Calculated properties

Compound; Space group; Method; Field gradient Vzz (Bi) [×10²¹ V/m²]; Field gradient's asymmetry (Bi); Quadrupole coupling size (Bi) [MHz]; Highest NQR line (Bi) [MHz]
Cr2Pd9Bi; P4/mmm; r2SCAN meta-GGA; 3.96; 0.00; 40.4; 6.73